Simulation summary

CdZn5O6 [Cm], N substituting for O (site 5 of 6), 8.33% N by GGA-PBEsol => calculated gap between the highest occupied and lowest unoccupied levels 0.000 eV
Bi8Se3 [C2/m, #12], Cl replacing Se (6-fold site), 1/9 substitution by r2SCAN+D3(BJ) => calculated gap between the highest occupied and lowest unoccupied levels 0.000 eV
β-lead dioxide [P42/mnm, #136], Fe replacing Pb, 1/8 substitution by HSE12s => calculated gap between the highest occupied and lowest unoccupied levels 0.160 eV, total magnetic moment per cell 4 μ_B, largest atomic spin magnetic moment 3.873 μ_B
ordered HgS0.25Se0.75 [Pmn21, #31] by HSE06 hybrid DFT => calculated gap between the highest occupied and lowest unoccupied levels 0.041 eV
Rb2SnTe5 [Fmmm], Sb substituting for Te (6-fold site), 1 in 20 by GGA-PBEsol => calculated gap between the highest occupied and lowest unoccupied levels 0.051 eV
In2Ga2BAs5 [Cm, #8], neutral missing As atom (site 5 of 5), cell size N_atoms = 50 by DFT-LDA => calculated gap between the highest occupied and lowest unoccupied levels 0.000 eV
In2Ga3Al3Sb8 [P1, #1], Sn replacing Sb (site 6 of 8), 1/16 substitution by HSE06 hybrid DFT => calculated gap between the highest occupied and lowest unoccupied levels 0.000 eV
MnCl4 (manganese tetrachloride) [C2/c, #15], neutral missing Mn atom, cell size N_atoms = 30 by HSE06 hybrid DFT => calculated gap between the highest occupied and lowest unoccupied levels 0.508 eV, total magnetic moment per cell 13 μ_B, largest atomic spin magnetic moment 3.141 μ_B